Calculated properties

compound & space group & system & theory & result \\
\hline
AgCdYCa & F$\bar{4}$3m & - & r²SCAN & near-Fermi-level density of states (DOS, window half-width ≈ 0.2 eV) 0.696 states/eV per atom; avg. Fermi velocity v$_{F}$ 5.280 10⁵ m/s; directionally averaged bare plasma frequency 4.901 eV; ρ$_{0λ}$ averaged over transport directions 12.68 10⁻¹⁶ Ω m² \\
InPd$_{3}$Sr$_{2}$ & R$\bar{3}$m & constrained to the Ca$_{2}$Pd$_{3}$In lattice & r²SCAN & near-Fermi-level density of states (DOS, window half-width ≈ 0.2 eV) 0.391 states/eV per atom \\
Ti$_{6}$SiAs & Pm$\bar{3}$ & - & r2SCAN-L & near-Fermi-level density of states (DOS, window half-width ≈ 0.2 eV) 1.488 states/eV per atom \\
GaNb$_{2}$Sb$_{3}$ & P$\bar{4}$m2 & - & PBEsol & near-Fermi-level density of states (DOS, window half-width ≈ 0.2 eV) 0.290 states/eV per atom; arithmetic mean of the Voigt and Reuss shear moduli 85.26 GPa; polycrystalline Young's modulus (Hill) 209.0 GPa; elastic stiffness c11 213.8 GPa; elastic stiffness c12 89.38 GPa; elastic stiffness c13 65.94 GPa \\